Calculated properties

Task: estimate the r2SCAN result for silicon nitride (P63/m) (isostructural with β-Si3N4, shear plane (10-10), shear direction [-12-10], remaining stresses relaxed).
Answer: distance between the Si-N neighbours that the load stretches most (at 0% shear strain) 1.734 Å, distance between the Si-N neighbours that the load stretches most (at 1.4% shear strain) 1.734 Å, distance between the Si-N neighbours that the load stretches most (at 3.5% shear strain) 1.736 Å, distance between the Si-N neighbours that the load stretches most (at 7% shear strain) 1.740 Å, distance between the Si-N neighbours that the load stretches most (at 10.5% shear strain) 1.746 Å and distance between the Si-N neighbours that the load stretches most (at 14% shear strain) 1.757 Å